Computed values

r2SCAN molecular dynamics gives the recoil ejection of SiF2 from the surface of p(2×2)-reconstructed Si(100) slab (initially adsorbate-free, tilted dimers) with F added at a surface density of 8.5 nm⁻² (SiF2 with 2 Si-Si bonds to the surface given 5.12 eV of translational energy straight out along the normal, its Si starting 1.49 Å under the highest atom, single run in a 1.18 nm² cell at 0 K) (remark: may be off, as the trajectory didn't conserve energy well) a change in SiF2 height from 0 to 543.79 fs of 3.50 Å.